First-principles data

When a vacancy on an O site with F incorporated, near the interface of SiO$_2$ on Si(001) (structure model 3) (5.6 Å from interface 1 on the amorphous SiO$_2$ side) is calculated with DFT-r2SCAN (remark: one site in one model; one charge is only metastable; the same calculation in HSE06 missed its lab check), the thermodynamic transition level ε(0/-1) relative to the Si valence band maximum is 1.20 eV. We ran DFT-HSE06 on interstitial O near the interfaces of the HfO$_2$/SiO$_2$ stack on Si(001) (2.7 Å into the amorphous SiO2 from interface 2, the first interface of SiO2 with HfO2, bonded to 2 Si at charge -1, bonded to 2 Si at charge -2) (remark: one site in one model; its rebonding leaves an atom further out short of a bond; not converged with the cell's size; this method missed its lab check) and found that its thermodynamic transition level ε(-1/-2) relative to the Si valence band maximum is 0.88 eV, its E$_C$ − E$_t$ (-1/-2, Si) is 0.25 eV, its (-1/-2) charge transition level above the a-SiO$_2$ VBM is 4.57 eV, its CTL (-1/-2) depth below the a-SiO$_2$ CBM is 2.90 eV, its (-1/-2) charge transition level above the a-HfO$_2$ VBM is 4.07 eV and its CTL (-1/-2) depth below the a-HfO$_2$ CBM is 1.48 eV.